Simulation summary

Formula & Space group & Case & Theory & Remark & Surface energy [J/m²] \\
\hline
C2 Hf1 Si1 & R3m & (11-20) surface, film thickness 6.6 Å & PBE & doubtful: it includes the strain energy of another functional's geometry & 1.54 \\
B20 PtAl & P2$_1$3 & (110) surface, film thickness 3.4 Å & PET-OMAD-S (machine-learned potential) & - & 1.76 \\